Simulation summary

In2AlGaSe4 (P1), -1.6% biaxial strain in the (010) plane | HSE06 hybrid DFT | computed bandgap 0.7 eV
Ca2Au4GaGe3 (P-4m2), at 4 GPa | SCAN | computed bandgap 0.0 eV
LaAu6Si2 (P4/mmm), -1.6% biaxial strain in the (001) plane | HSE06 hybrid DFT | computed bandgap 0.0 eV
NpCuSbO (P4/nmm), +1.8% shear strain between [110] and [001] | HSE06 hybrid DFT | computed bandgap 0.0 eV
Cs2InI5 (P4/mmm) | HSE06 hybrid DFT | computed bandgap 1.7 eV
GaOBr (Pmmn) | HSE06+D3(BJ) | computed bandgap 3.9 eV
MgCd2HgS4 (P3m1) | PBE0 | computed bandgap 2.5 eV
2H-AlP, -0.75% biaxial strain in the (0001) plane | HSE06 hybrid DFT | computed bandgap 2.7 eV; vs lab value: unstrained AlP (zincblende, F-43m): band gap 2.43 eV (300 K, indirect)